PBE gives Ca3Mn2Al7 [R-3m] a ΔH_f of -0.24 eV per atom.
PBEsol gives Cs2GeSe3 [C2/m] a ΔH_f of -0.90 eV per atom.
PBEsol gives Sb6AlP4As3 [#160] a ΔH_f of 0.12 eV per atom.
PBEsol gives zinc metatitanate (ZnTiO3) [#12] (remark: doubtful: it includes the strain energy of another functional's geometry) a ΔH_f of -2.33 eV per atom. Experiment gives ZnTiO3 (R-3) a formation enthalpy of -309.1 kcal/mol (298 K).
PBE predicts that CdHgS2 [#160] has a ΔH_f of -0.38 eV per atom.
PET-OMat-S (machine-learned potential) gives YSc2N3 [#15] a ΔH_f of -1.86 eV per atom.
PBEsol predicts that In2PbP2 [Cmcm] has a ΔH_f of 0.02 eV per atom.
PBEsol predicts that CaVAsO6 [Cm] has a ΔH_f of -2.20 eV per atom.
MACE-MPA-0 (machine-learned potential) predicts that ZrS2 [P63/mmc] (remark: doubtful: it includes the strain energy of another functional's geometry) has a ΔH_f of -1.38 eV per atom. Measurements on ZrS2 (P-3m1) find a formation enthalpy of -135.3 kcal/mol, or -1.956 eV/atom (298 K).
WC predicts that SnBiSbSe4 [#119] (remark: doubtful: it includes the strain energy of another functional's geometry) has a ΔH_f of -0.26 eV per atom.
PBE+D3(BJ) gives SnGe2Si3N8 [#6] a ΔH_f of -0.50 eV per atom.
vdW-DF-cx predicts that Pb2ZrHfO6 [I4mm] has a ΔH_f of -2.80 eV per atom.
RPBE gives Li2IBr [P4/mmm] a ΔH_f of -1.34 eV per atom.
MACE-MPA-0 (machine-learned potential) gives Mg5ZnO6 [C2/m] a ΔH_f of -2.60 eV per atom.
rev-vdW-DF2 predicts that BN [P-6m2] has a ΔH_f of -1.37 eV per atom. When BN (phase not stated) is measured, the formation enthalpy is -252.4 kJ/mol (298 K).
MACE-MPA-0 (machine-learned potential) gives AuAg2Sn3 [#42] a ΔH_f of 0.01 eV per atom.
r2SCAN+rVV10 predicts that TaWMo2As4 [#25] (remark: doubtful: it includes the strain energy of another functional's geometry) has a ΔH_f of -0.26 eV per atom.
revTPSS gives In4N2PAs [Pm] (remark: doubtful: it includes the strain energy of another functional's geometry) a ΔH_f of 0.17 eV per atom.
PBE gives SnGe [#186] a ΔH_f of 0.05 eV per atom.
AM05 gives YScSi2O7 [#15] (C2 order with 33% unlike pairs) (remark: doubtful: it includes the strain energy of another functional's geometry) a ΔH_f of -3.18 eV per atom.
PET-OMat-S (machine-learned potential) predicts that an isolated sheet of HfSnSiGeTe8 has a ΔH_f of -0.25 eV per atom.
PBE gives PbZnTe2 [#160] a ΔH_f of -0.26 eV per atom.
MACE-MPA-0 (machine-learned potential) gives Y3LuSi6N8O6 [#8] a ΔH_f of -2.19 eV per atom.
AM05 gives BaNi2As2 [#12] (remark: doubtful: it includes the strain energy of another functional's geometry) a ΔH_f of -0.65 eV per atom.